Calculated properties

Calculations on Au1 Ba2 Rh3 Sn4 (P-4m2) with DFT (r2SCAN) yield a permittivity at 633 nm (ε1) of -8.1 and a permittivity at 633 nm (ε2) of 14. With r2SCAN+rVV10, we obtain for Cs3 Nb1 S2 Te2 (Fmm2) an electron density of states mass of 1.2 m_e, an effective density of conduction states at 300 K of 3.3e+19 per cm³, a distance to the next conduction band of 0.16 eV, a hole mass of 1.8 m_e, a hole density of states mass of 3.9 m_e and an effective density of valence states at 300 K of 1.9e+20 per cm³. With DFT (r2SCAN), we obtain for Ga6 Mn1 Ru5 (Immm) a largest spin moment within a sphere of 3.68 μB. With hybrid DFT (HSE06), we obtain for stronalsite (Na2SrAl4Si4O16) a theoretical band gap of 6.6 eV.